Computed values

TiSiO4 (titanium orthosilicate) (Cmmm), +1% uniaxial strain parallel to [001]
functional: PBE
remark: doubtful
average ε_∞: 5.755

fluorite-type lutetium dihydride
functional: r2SCAN
softest optical mode frequency at q = 0 (negative if unstable): 998.9 1/cm